DFT results

Crystal  Symmetry  Theory  Remark  Long-wavelength index of refraction (isotropic average)
K2PtI4  P4/mmm  GGA-PBEsol  doubtful  1.904